crystal  system  theory  remark  isotropic ⁶⁹Ga hyperfine coupling a [MHz]  axial ⁶⁹Ga hyperfine coupling b (A∥ = a + 2b) [MHz]
GaN (gallium nitride)  antimony substitutional on nitrogen, charge +1, spin 1/2, about C1 symmetry, nucleus: Ga with 3 N at 1.92 to 1.94 Å and 1 Sb at 2.41 Å, 2.41 Å from the atom with the most spin  HSE  the isotropic part lacks core polarization  -39.5  5.84